r2SCAN predicts that orthorhombic Zn8Pt2Ir in Immm has a 400–700 nm absorption cross section per volume of a sphere in water in the small-particle limit of 19 μm²/μm³ and a 700–1350 nm absorption cross section per volume of a sphere in water in the small-particle limit of 4.9 μm²/μm³.

r2SCAN predicts that tetragonal GaHf4P in P4/mcc has a 400–700 nm absorption cross section per volume of a sphere in water in the small-particle limit of 15 μm²/μm³ and a 700–1350 nm absorption cross section per volume of a sphere in water in the small-particle limit of 4.9 μm²/μm³.

r2SCAN gives tetragonal PtNi2Sc5 in I4/mcm a 400–700 nm absorption cross section per volume of a sphere in water in the small-particle limit of 17 μm²/μm³ and a 700–1350 nm absorption cross section per volume of a sphere in water in the small-particle limit of 6.1 μm²/μm³.

r2SCAN predicts that cubic Zn3IrBa in Pm-3m has a 400–700 nm absorption cross section per volume of a sphere in water in the small-particle limit of 13 μm²/μm³ and a 700–1350 nm absorption cross section per volume of a sphere in water in the small-particle limit of 18 μm²/μm³.

r2SCAN gives MgIr5Al4 in P4/mmm a 400–700 nm absorption cross section per volume of a sphere in water in the small-particle limit of 17 μm²/μm³ and a 700–1350 nm absorption cross section per volume of a sphere in water in the small-particle limit of 7.6 μm²/μm³.

r2SCAN predicts that rhombohedral Pt7La3B2 in R-3m has a 400–700 nm absorption cross section per volume of a sphere in water in the small-particle limit of 15 μm²/μm³ and a 700–1350 nm absorption cross section per volume of a sphere in water in the small-particle limit of 4.7 μm²/μm³.

r2SCAN predicts that Ho2PdGe6 in Amm2 has a 400–700 nm absorption cross section per volume of a sphere in water in the small-particle limit of 13 μm²/μm³ and a 700–1350 nm absorption cross section per volume of a sphere in water in the small-particle limit of 3.8 μm²/μm³.

r2SCAN predicts that tetragonal Sn2GaCa2 in P4/mbm has a 400–700 nm absorption cross section per volume of a sphere in water in the small-particle limit of 14 μm²/μm³ and a 700–1350 nm absorption cross section per volume of a sphere in water in the small-particle limit of 6.7 μm²/μm³.

r2SCAN predicts that tetragonal MgLaSiH in P4/nmm has a 400–700 nm absorption cross section per volume of a sphere in water in the small-particle limit of 11 μm²/μm³ and a 700–1350 nm absorption cross section per volume of a sphere in water in the small-particle limit of 2.8 μm²/μm³.

r2SCAN predicts that monoclinic SnPdAs in P21/c has a 400–700 nm absorption cross section per volume of a sphere in water in the small-particle limit of 10 μm²/μm³ and a 700–1350 nm absorption cross section per volume of a sphere in water in the small-particle limit of 4.0 μm²/μm³.

r2SCAN predicts that W2C in Pbcn has a 400–700 nm absorption cross section per volume of a sphere in water in the small-particle limit of 13 μm²/μm³ and a 700–1350 nm absorption cross section per volume of a sphere in water in the small-particle limit of 3.9 μm²/μm³.

r2SCAN predicts that monoclinic Zn7Ir3 in C2/m has a 400–700 nm absorption cross section per volume of a sphere in water in the small-particle limit of 19 μm²/μm³ and a 700–1350 nm absorption cross section per volume of a sphere in water in the small-particle limit of 5.5 μm²/μm³.